Crystal	Symmetry	Functional	Remark	Mean electron effective mass [m_e]
Ga1 In3 N5 Sc1	R3m	DFT (LDA)	-	0.10
C2 Si1 Ti1	P-4m2	LDA (VWN)	doubtful: the gap is so narrow that the bands may be inverted	0.46
Ca3SbIBr2	P4/mmm	DFT (r2SCAN)	-	0.36
HfZrTiS6	Cm	rVV10	doubtful	0.78